Simulation summary

Compound & Symmetry & measured & Functional & Lattice constant a [Å] & Lattice constant c [Å] & Density [g/cm³] & Mean distance to the nearest neighbour [Å] & Shortest distance from Ge to another atom [Å] \\
\hline
α-quartz GeO2 & P3221 & a = 4.99, c = 5.65 Å (α, quartz type (C8)), density = 4.28 g/cm³ (hexagonal quartz-like) & DFT (PBEsol) & 4.988 & 5.692 & 4.251 & 1.752 & 1.752 \\